First-principles data

According to DFT (PBEsol), monoclinic ordered Hf<sub>0.4</sub>Zr<sub>0.6</sub>C (space group #12) has an energy of formation of -0.96 eV/atom.
According to DFT (PBEsol), the (101) surface of Hf5Fe4Cu (space group P4/mmm) (9.1 Å film) has a work function of 3.98 eV.